crystal, space group, system, theory, remark, result
alpha-quartz silicon dioxide, "P3221, no. 154", "substitutional gallium on the silicon site paired with substitutional boron on the silicon site, q = -1, S = 1/2, approximately C1 symmetry", PBEsol on HSE06 geometries, -, combined contribution of all boron atoms to the net spin magnetisation -0.01 electrons; combined contribution of all gallium atoms to the net spin magnetisation 0.00 electrons; combined contribution of all oxygen atoms to the net spin magnetisation 1.01 electrons; combined contribution of all silicon atoms to the net spin magnetisation 0.00 electrons
cubic boron nitride, -, "nitrogen self-interstitial, charge state +1, spin state S = 1, symmetry close to D2d", DD-PBE0 on HSE06 geometries, -, combined contribution of all boron atoms to the net spin magnetisation 0.20 electrons; combined contribution of all nitrogen atoms to the net spin magnetisation 1.80 electrons
baddeleyite-type hafnium dioxide, -, "substitutional boron on the hafnium site, q = +1, S = 1, approximate C1 symmetry", DD-PBE0 on HSE06 geometries, "a lower, rearranged state exists", combined contribution of all boron atoms to the net spin magnetisation 0.00 electrons; combined contribution of all hafnium atoms to the net spin magnetisation -0.05 electrons; combined contribution of all oxygen atoms to the net spin magnetisation 2.05 electrons
4H-SiC, P63mc, "B on Si's site next to interstitial H, 4H polytype, charge -1, spin 1/2, on the hexagonal site of Si, about C3v symmetry", DD-PBE0 on HSE06 geometries, -, combined contribution of all boron atoms to the net spin magnetisation 0.32 electrons; combined contribution of all carbon atoms to the net spin magnetisation 0.25 electrons; combined contribution of all hydrogen atoms to the net spin magnetisation 0.03 electrons; combined contribution of all silicon atoms to the net spin magnetisation 0.40 electrons
diamond cubic Si, Fd-3m, "B on Si's site next to interstitial Cr, charge +1, spin 2, about Cs symmetry", DFT-HSE06, -, combined contribution of all boron atoms to the net spin magnetisation -0.01 electrons; combined contribution of all chromium atoms to the net spin magnetisation 3.46 electrons; combined contribution of all silicon atoms to the net spin magnetisation 0.54 electrons
β-Si3N4, P63/m, "B on Si's site next to a vacancy of N, charge -1, spin 1/2, on the N site with 3 Si at a mean 1.73 Å, about Cs symmetry", PBEsol on HSE06 geometries, this charge is never the stable one, combined contribution of all boron atoms to the net spin magnetisation 0.01 electrons; combined contribution of all nitrogen atoms to the net spin magnetisation 0.30 electrons; combined contribution of all silicon atoms to the net spin magnetisation 0.69 electrons